Computed values

Formula & Space group & System & Theory & Volume per atom [Å^3/atom] \\
\hline
trigonal MgVAsP & P-3m1 & 4 + 4 superlattice & PET-OMat-S (machine-learned potential) & 17.0 \\